- Y(0001)/ZrO2(001) (tetragonal zirconia structure): r²SCAN+rVV10 (remark: this method failed its lab check) work of separation 2.27 J/m², work of adhesion (at most twice the metal's surface energy) 2.27 J/m², contact angle 28 degrees
- P in place of Si at the interface of TiC(111) on 4H-SiC(0001), 3.05×10¹⁴ per cm²: DFT-HSE06 (remark: a lone dopant may differ; an idealized interface; the same calculation in r2SCAN failed its lab check on Si and Ge) shift of the electron barrier (doped less clean) -0.39 eV
- ScS(100)/Cu2SiS3(010): r²SCAN+rVV10 shortest distance across 2.55 Å, interface dipole -2.09 eV
- InS(010) covered by YCuS2(001): r²SCAN+rVV10 with HSE06 band edges valence offset (film less substrate) -0.03 eV, conduction offset (film less substrate) 0.73 eV
- Zr2Ni/AlN(10-10) Schottky contact: DFT-r2SCAN interface energy 1.12 J/m²
- I-42d ZnSnP2(110) on F-43m GaAs(110): DFT-HSE06 (remark: not checked against measurements) valence offset (film less substrate) -0.32 eV, conduction offset (film less substrate) 0.06 eV [experiment: the interface of GaAs with ZnSnP2: valence band offset = 0.13 eV (GaAs's edge is the higher), conduction band offset = 0.03 eV (GaAs's edge is the higher, staggered gaps)]
- InP(110) covered by BeTe(110): DFT-HSE06 (remark: this method missed its lab check) conduction offset (film less substrate) 1.13 eV
- I4/mmm Ba4Sb2O(001) on I41/amd In2S3(001): r²SCAN+rVV10 with HSE06 band edges valence offset (film less substrate) 1.89 eV, conduction offset (film less substrate) 0.91 eV
- GaN/a-Nb0.6Hf0.4O2.3 interface: r²SCAN with hybrid band edges (remark: a learned potential made the glass) hole barrier 1.176 eV
- I41/amd YSi2(101) on P63/mmc Sc2O2S(0001): r²SCAN+rVV10 with HSE06 band edges (remark: this method failed a lab check: a barrier's change between two metals on one substrate) electron barrier 0.53 eV, hole barrier 2.71 eV
- junction between Ba0.5Pb0.5SnO3 and LaGa0.25Y0.75O3, pseudomorphic on Ba0.5Pb0.5SnO3(001): a dielectric-dependent hybrid + SOC (remark: this method failed a lab check: barrier for electrons) electron barrier from the first layer into the second 3.302 eV
- largely disordered Ti3Cd/a-ZrO2 interface, interfacial oxygen 7 nm⁻²: r²SCAN with HSE06 band edges (remark: a learned potential made the glass; doubtful) hole barrier 4.332 eV
- K2Te(110)/CdTe(110): r²SCAN+rVV10 work of separation 0.42 J/m², shortest distance across 2.83 Å, interface dipole -1.48 eV
- Nb3Sn on Si(111): r²SCAN with HSE06 band edges (remark: this method failed its lab check) electron barrier 0.36 eV, hole barrier 0.76 eV
- crystalline Nb3Ru on amorphous HfO2: r²SCAN with HSE06 band edges (remark: a learned potential made the glass; doubtful) hole barrier 3.888 eV
- Mo(100)/GaF3(01-12): r²SCAN+rVV10 shortest distance across 2.17 Å, interface dipole -3.36 eV
- crystalline Re/a-Al2O3 interface, interfacial oxygen 2 nm⁻²: DFT-r2SCAN (remark: a learned potential made the glass) work function of the parted electrode 5.091 eV, unrelaxed work of separation 1.331 J/m²
- Sb2Te3 monolayer in contact with AuIn2(111): r²SCAN+rVV10 with HSE06 band edges (remark: this method failed a lab check: a barrier's change between two contacts, against spectra) electron barrier -0.21 eV, hole barrier 0.944 eV
- Ag(111)/Si-terminated Ti3SiC2(0001) (312 MAX structure): r²SCAN+rVV10 work of separation 2.24 J/m², work of adhesion (at most twice the metal's surface energy) 2.24 J/m², contact angle 36 degrees, spacing 2.16 Å
- Ce(111) on TiSi(001) (FeB structure): r²SCAN+rVV10 spacing 2.16 Å
- gallium in silver at 900 K: DFT-r2SCAN free energy of segregation to grain boundaries -0.215 eV, segregation energy at the deepest site -0.350 eV, volume added per dissolved atom -1.507 Å³
- Y5Si3(0001)/Cr2AlC(0001): r²SCAN+rVV10 work of separation 3.69 J/m², shortest distance across 2.35 Å, contact potential -1.01 eV
- NbSi2(10-10)/In2Si2O7(010): r²SCAN+rVV10 with HSE06 band edges (remark: this method failed a lab check: a barrier's change between two metals on one substrate) electron barrier 0.59 eV, hole barrier 4.19 eV
- Ga2AsP(112) [zincblende (110)] covered by Si(110), fit 2: r²SCAN+rVV10 with dielectric-dependent hybrid r²SCAN band edges (remark: not checked against measurements) valence offset (film less substrate) 0.06 eV, conduction offset (film less substrate) -0.68 eV